Calculated properties

At the HSE06 level, LiBaInCl6(11-20) (space group #149) (thickness t = 13.1 Å) shows an IP of 8.14 eV. At the HSE06 level, the (110) surface of CsLiSeO4 (space group F-43m) (14.4 Å film) shows an IP of 7.70 eV. At the HSE12s level, the (100) surface of Sr2MnO3F (space group P4/nmm) (3.8 Å film) (remark: not the ground state) shows an IP of 5.27 eV. According to MS1, AgSbS2(100) (space group #13) (thickness t = 9.8 Å) has an IP of 5.23 eV. According to PBEsol, AgBSe2(110) (space group #122) (thickness t = 6.0 Å) has an IP of 5.46 eV. At the r2SCAN level, Ga2BAs2Sb(100) (space group #44) (thickness t = 5.8 Å) shows an IP of 5.33 eV. According to r2SCAN, the (110) surface of CsZnBr3 (space group C2/m) (7.7 Å film) has an IP of 6.60 eV. At the LDA level, CsAgTeS3(001) (space group #14) (thickness t = 4.1 Å) shows an IP of 4.31 eV.